Simulation summary

DD-PBE0 on HSE06 geometries run on zinc-blende GaP [F-43m], N on P's site next to a vacancy of Ga, charge -1, spin 1, about C3v symmetry, nucleus: P with 3 Ga at 2.34 to 2.36 Å, with the most spin, mean of 3 alike (remark: the isotropic part lacks core polarization) finished: ³¹P Fermi contact hyperfine constant = 220 MHz, axial hyperfine parameter b of phosphorus-31 (with A∥ = a + 2b) = 71.5 MHz